Calculated properties

compound; symmetry; system; experiment; theory; remark; result
ordered Ga0.5Al0.5N(100) slab; Pca21; 10.9 Å thick film; -; LDA; -; E_vac − E_CBM 3.76 eV
TaBSe; R-3m; neutral Ta interstitial, 24-atom cell, from the pure elements; -; PET-MAD-S 1.6 (machine-learned potential); doubtful: it includes the strain energy of another functional's geometry; defect formation enthalpy ΔH_f 3.04 eV
Na6CdGe2; C2/m; -; -; PBEsol; -; lowest zone-center optical phonon frequency (negative if imaginary) 53.91 cm-1
ordered Cd0.2Hg0.8S0.8Se0.2; Imm2; -; -; HSE06; -; theoretical E_g 0.50 eV
NaHF2(001) slab; Pnnm; 8.6 Å thick film; -; SCAN+rVV10; -; E_vac − E_CBM 1.06 eV
Nb4SiC2P; P-6m2; As replacing Si, 1 out of 4; -; PBEsol; -; energy of substitution -0.36 eV
NbMo2SSe5; -; ultrathin sheet; -; rev-vdW-DF2; doubtful; work function 5.60 eV
LiLa2FeO6; R-3; W replacing Fe, 1 out of 4; -; PBEsol; not the ground state; "total spin moment per cell 8 μ_B; max. atomic spin moment m_s 2.041 μ_B"
Ca3Ga2O6(101) slab; I4/mmm; 11.1 Å thick film; -; HSE12; -; theoretical direct band gap 4.363 eV
ordered Ta0.5Nb0.5Pd3; P-6m2; -; -; r2SCAN; -; "density 12.41 g/cm3; mean nearest-neighbour (NN) spacing 2.736 Å; lattice parameter along the a axis 5.507 Å; c-axis lattice parameter 4.648 Å; average distance d_avg from Nb to the 12 nearest atoms 2.781 Å; average distance d_avg from Ta to the 12 nearest atoms 2.781 Å"
VSn2S2Se4; Cm; sheet, 1 layer; -; HSE06+D3(BJ); doubtful; theoretical E_g 0.49 eV
YFeIn5; Pmmm; Zr substituting for Y, 1 in 4; -; TASK; -; "N(E) within ~0.4 eV of E_F 0.342 states/eV per atom; total spin moment per cell 0.001 μ_B; max. atomic spin moment m_s 2.661 μ_B"
LaTa3O9; Pnma; neutral O vacancy (site 4 of 6), 52-atom cell; -; r2SCAN; -; "average outward displacement of the defect's nearest neighbors 0.030 Å; largest host-atom relaxation distance 0.277 Å"
VRh6Al; P4/mmm; Ni replacing Rh (site 2 of 2), 1 out of 24; -; r2SCAN; -; N(E) within ~0.4 eV of E_F 0.777 states/eV per atom
Ti7MoC4; R3m; neutral vacancy on the C sublattice (next to 6 Ti), 24-atom simulation cell, with respect to the elemental phases; -; LDA; doubtful: it includes the strain energy of another functional's geometry; defect formation enthalpy ΔH_f 3.00 eV
LaBSiO5; P31; -; a = 6.874, c = 6.717 Å; HSE06; -; "lattice parameter along the a axis 6.834 Å; c-axis lattice parameter 6.784 Å"